| compound | space group | functional | result |
|---|---|---|---|
| Cl5 K4 Tl1 | Immm, #71 | r²SCAN+rVV10 | mean energy of the filled chlorine 3p states measured from the valence band edge -1.75 eV |
| Ta1 W2 | Cmcm, #63 | r2SCAN meta-GGA | interband part of Im ε(ω) at a photon energy of 0.5 eV 38; interband part of Im ε(ω) at a photon energy of 0.75 eV 39; interband part of Im ε(ω) at a photon energy of 1 eV 40; interband part of Im ε(ω) at a photon energy of 1.25 eV 33; interband part of Im ε(ω) at a photon energy of 1.5 eV 28; interband part of Im ε(ω) at a photon energy of 2 eV 22 |
| Hf4MoPd3 | P4/mmm | r2SCAN meta-GGA | single-crystal elastic constant C11 207 GPa; single-crystal elastic constant C12 134 GPa; single-crystal elastic constant C13 141 GPa; single-crystal elastic constant C33 199 GPa; single-crystal elastic constant C44 46.5 GPa; single-crystal elastic constant C66 48.6 GPa |
| Ca1 Ge2 La1 Ni4 | P-6m2, #187 | r2SCAN meta-GGA | plasma energy 5.17 eV; root mean square (RMS) electron velocity on the Fermi surface 5.75 ×10⁵ m/s; λ × ρ_0 11.2 ×10⁻¹⁶ Ω m²; smallest intraband plasma frequency 1.98 eV; ħω_p (max) 6.18 eV; resistivity × MFP along the best axis 8.00 ×10⁻¹⁶ Ω m² |